AuTaS2 (P-6m2) by r²SCAN => magnetic moment 0.00 Bohr magnetons per atom
layered LiCoO2 (R-3m) by the RPA on formation and cohesion (on r²SCAN's orbitals) => RPA atomization energy per atom 4.33 eV per atom
Fe2O9S2 (C2/m) by r²SCAN+U => average volume per atom 11.9 Å3/atom
AsCuGeTe (Pmn21) by r²SCAN+rVV10 => modulus of rigidity 30 GPa, Young's modulus 79 GPa